Calculated properties

Crystal  System  Functional  Remark  Closest bonding distance of adsorbate Si to surface Ti [Å]
adsorbed trisilylamine on the clean Ti(0001) surface  coverage 0.84 per nm², reacted: split into Si3NH3 (on Ti) and 6 × H (on Ti), 6 Si-H bonds opened  rev-vdW-DF2  the program warned about an electronic state  2.47